- the reaction MoOCl4* + H* → MoOCl3* + HCl* on Mo/Si-terminated tetragonal MoSi2(110): r²SCAN+rVV10//rev-vdW-DF2 (remark: this method puts whole depositions too far uphill) reaction energy (each species adsorbed separately) 0.38 eV